Computed values

With PET-OMAD-S+D3(BJ) (machine-learned potential), we obtain for Al₂GeSe in I4̄2d, No. 122 a B0 of 62 GPa.
With r²SCAN, we obtain for Co₅Ga₂Mn in I4/mmm, No. 139 a B0 of 189 GPa.
With PET-OMat-S+D3(BJ) (machine-learned potential), we obtain for ordered In₀.₅Ga₀.₅S₀.₅Se₀.₅ in Cm, No. 8 a B0 of 29 GPa.
With MEAM (force field), we obtain for CoFe₃MnNi₃ in I4mm, No. 107 a B0 of 181 GPa.
With PET-OMat-S (machine-learned potential), we obtain for Al₄Co₃Ir in Pmmm, No. 47 a B0 of 186 GPa.
With PET-OMat-S (machine-learned potential), we obtain for ordered AgAlS₀.₅Se₁.₅ in C2, No. 5 a B0 of 54 GPa.
With PET-OMat-S (machine-learned potential), we obtain for Ge₃S₂Se₂Sn₃Te₂ in Cm, No. 8 a B0 of 29 GPa.
Calculations on Mg₃SeTe₂ in Immm, No. 71 with vdW-DF-cx yield a B0 of 54 GPa.